DFT results

Within GGA-PBEsol, CaMg2As2 [P-3m1] is found to have a directionally averaged hole effective mass (harmonic mean) of 0.230 m0, a GH of 38.02 GPa, an aggregate Young's modulus Y (VRH) of 92.18 GPa, an elastic stiffness constant C11 of 107.6 GPa and an elastic stiffness constant C12 of 35.72 GPa.
Within PBE+U, cubic BaTiO3 [Pm-3m] (+4.5% uniaxial strain along [001]) (remark: doubtful) is found to have a directionally averaged hole effective mass (harmonic mean) of 1.248 m0.
Sn2InTaO6 [P4/mmm] was studied in vdW-DF-cx, where its directionally averaged hole effective mass (harmonic mean) equals 0.677 m0.
Within GGA-PBEsol, CaSnMoO6 [P312] (remark: doubtful) is found to have a directionally averaged hole effective mass (harmonic mean) of 4.048 m0.
Within GGA-PBEsol, corundum-type In2O3 [R-3c] is found to have a directionally averaged hole effective mass (harmonic mean) of 1.601 m0.
Within LDA, gallium sesquisulfide (Ga2S3) [Cc] (lattice parameters set to Ga2Se3 values) (remark: doubtful) is found to have a directionally averaged hole effective mass (harmonic mean) of 0.785 m0.
Within GGA-PBEsol, Mg2ScNbO6 [P4/mmm] (remark: doubtful) is found to have a directionally averaged hole effective mass (harmonic mean) of 1.762 m0.
mercuric sulfate (HgSO4) [F-43m] (at a pressure of 2 GPa) was studied in TPSS, where its directionally averaged hole effective mass (harmonic mean) equals 5.834 m0.
Within GGA-PBEsol, BN [P63/mmc] (+3.6% biaxial strain in the (0001) plane, other dimensions held) (remark: doubtful) is found to have a directionally averaged hole effective mass (harmonic mean) of 1.191 m0.
Ga2YBN4 [Pm] was studied in r²SCAN (remark: doubtful), where its directionally averaged hole effective mass (harmonic mean) equals 2.506 m0.
Within mBJ, LuCuBiI [P3m1] (remark: doubtful: the gap is so narrow that the bands may be inverted) is found to have a directionally averaged hole effective mass (harmonic mean) of 0.353 m0.
ZnGeCl6 [R-3] was studied in r2SCAN+D3(BJ), where its directionally averaged hole effective mass (harmonic mean) equals 1.012 m0.
GeSiO4 [P321] (+1% biaxial strain in the (0001) plane) was studied in r²SCAN (remark: doubtful), where its directionally averaged hole effective mass (harmonic mean) equals 2.181 m0.
Within GGA-PBE, CDA (CsH2AsO4) [P2_1/m] (ε_[100] = +1%, uniaxial) (remark: doubtful) is found to have a directionally averaged hole effective mass (harmonic mean) of 5.706 m0.
CdZnTe2 [P-4m2] (ε = +1.6% along [001], all other strain components zero) was studied in MS2, where its directionally averaged hole effective mass (harmonic mean) equals 0.198 m0, its strain energy equals 1.350 meV/atom and its uniaxial normal stress (compression negative) equals 0.977 GPa.
Hf2SnGeO8 [Cm] was studied in PBEsol+U (remark: doubtful), where its directionally averaged hole effective mass (harmonic mean) equals 5.001 m0.
Within rev-vdW-DF2, WMoSeSTe2 [P3m1] (ε_[11-20] = -0.8%, uniaxial) is found to have a directionally averaged hole effective mass (harmonic mean) of 1.114 m0, a strain energy of 0.767 meV/atom and a uniaxial normal stress (compression negative) of -1.319 GPa.
Within GGA-PBEsol, CaCo2O4 [Pnma] (remark: doubtful) is found to have a directionally averaged hole effective mass (harmonic mean) of 8.116 m0.
Within GGA-PBE, BaMgC2O6 [R-3m] (biaxially strained by +2.25% in the (10-10) plane) (remark: doubtful) is found to have a directionally averaged hole effective mass (harmonic mean) of 1.901 m0.
Within rev-vdW-DF2, MnSnCl6 [R3] (remark: doubtful) is found to have a directionally averaged hole effective mass (harmonic mean) of 6.401 m0.
Cs3BrI2 [C2/m] (at a pressure of 3 GPa) was studied in PBE+D3(BJ), where its directionally averaged hole effective mass (harmonic mean) equals 0.923 m0.
Within GGA-PBE, Pb2SnTiO6 [P4mm] (ε_[110] = +2.4%, uniaxial) is found to have a directionally averaged hole effective mass (harmonic mean) of 0.628 m0, a strain energy of 3.462 meV/atom and a uniaxial normal stress (compression negative) of 3.415 GPa.
When unstrained SiC (6H, P63mc) is measured, the hole mass is 1 m_e (single overall value). Within r²SCAN, 15R-SiC [R3m] (+0.5% biaxial strain in the (0001) plane) is found to have a directionally averaged hole effective mass (harmonic mean) of 0.590 m0, a strain energy of 0.993 meV/atom and an average in-plane stress (tensile positive) of 3.056 GPa.
BaCd2P2 [P-3m1] (biaxially strained by -0.8% in the (0001) plane) was studied in GLLB-SC, where its directionally averaged hole effective mass (harmonic mean) equals 0.222 m0.
Within GGA-PBE, LuAg2GaO4 [P1] is found to have a directionally averaged hole effective mass (harmonic mean) of 1.923 m0 and an energy relative to the C2/m ordering of -9.149 meV/atom.
Within r²SCAN, SrBi2Ta2O9 [I4/mmm] (-3% biaxial strain in the (001) plane) is found to have a directionally averaged hole effective mass (harmonic mean) of 1.740 m0 and an average in-plane stress (tensile positive) of -11.66 GPa.
K3MoBr6 [Fm-3m] was studied in PW91, where its directionally averaged hole effective mass (harmonic mean) equals 2.366 m0 and its highest spin moment of any atom equals 2.343 μ_B.
Al2Ge4O11 [P-1] was studied in rev-vdW-DF2, where its directionally averaged hole effective mass (harmonic mean) equals 3.216 m0.
Within GGA-PBE, beta-germanium(IV) nitride [P6_3/m] (biaxially strained by +1% in the (0001) plane) (remark: doubtful) is found to have a directionally averaged hole effective mass (harmonic mean) of 3.989 m0.
matlockite-type SrFCl [P4/nmm] (+1.5% uniaxial strain along [100]) was studied in r²SCAN (remark: doubtful), where its directionally averaged hole effective mass (harmonic mean) equals 1.622 m0.
Tl9Sb2AsS9 [P3m1] (biaxially strained by +3% in the (11-20) plane) was studied in GGA-PBE (remark: doubtful), where its directionally averaged hole effective mass (harmonic mean) equals 1.631 m0.
GeSc4Te7 [P-3m1] (biaxially strained by +0.8% in the (0001) plane) was studied in rev-vdW-DF2, where its directionally averaged hole effective mass (harmonic mean) equals 0.439 m0, its strain energy equals 0.821 meV/atom and its average in-plane stress (tensile positive) equals 0.607 GPa.